{"formula": "NaAlGe3O8", "sg": "R-3m", "case": "(01-12) surface", "xc": "r2SCAN", "surface energy [J/m2]": 0.95}
{"formula": "ThFe4Si", "sg": "P3m1", "xc": "r2SCAN", "net moment [μB/atom]": 0.00}
{"formula": "InTi3N5", "sg": "Cmcm", "xc": "r2SCAN", "density [g/cm³]": 5.77, "energy above competing phases [meV/atom]": 127, "cohesive energy [eV/atom]": 5.71}
{"formula": "Th5Fe4OsC5H5", "sg": "P42/m", "xc": "r2SCAN", "computed band gap [eV]": 0.00}
{"formula": "HfMnSn2 intermetallic", "sg": "Pbam", "xc": "r2SCAN", "computed band gap [eV]": 0.00}
{"formula": "LuCu2O4 (lutetium copper oxide)", "sg": "I41/a", "xc": "r²SCAN+U", "volume [Å³/atom]": 10.5}
{"formula": "Zn2In2Se5 (zinc indium selenide)", "sg": "I-4", "xc": "r²SCAN+rVV10", "energy of formation [eV/atom]": -0.75}
{"formula": "MnFeSc2O6 (manganese iron scandium oxide)", "sg": "Cm", "xc": "r²SCAN+U", "shear modulus [GPa]": 82, "Young's modulus [GPa]": 214}
{"formula": "Ra2BaWO6 (radium barium tungsten oxide)", "sg": "Fm-3m", "xc": "HSE06", "computed least direct gap [eV]": 4.10}
{"formula": "scandium bismuthide", "sg": "P63/mmc", "xc": "r²SCAN+rVV10", "bulk modulus [GPa]": 65}
{"formula": "Fe2ZrS7 (iron zirconium sulfide)", "sg": "Amm2", "xc": "r²SCAN+rVV10", "largest atomic moment [μB]": 3.31, "magnetisation [T]": 0.00, "lead of parallel spins over the best other order [meV per magnetic atom]": -350}
{"formula": "ZnFeO(PO4)", "sg": "C2/c", "xc": "r²SCAN+U", "largest atomic moment [μB]": 3.99, "magnetisation [T]": 0.00, "lead of parallel spins over the best other order [meV per magnetic atom]": -78}
{"formula": "Sr3CoRuO6 (strontium cobalt ruthenium oxide)", "sg": "C2/c", "xc": "r²SCAN+U", "density [g/cm³]": 5.78, "energy above competing phases [meV/atom]": -5}
{"formula": "Zn2TiTe4", "sg": "P3", "xc": "r²SCAN+rVV10", "energy of formation [eV/atom]": -0.59}
{"formula": "CaCuSnS2", "sg": "P4/nmm", "xc": "r2SCAN", "energy of formation [eV/atom]": -0.97}
{"formula": "Cu2ScGaS4 (copper scandium gallium sulfide)", "sg": "I-4", "xc": "r2SCAN", "volume [Å³/atom]": 19.7}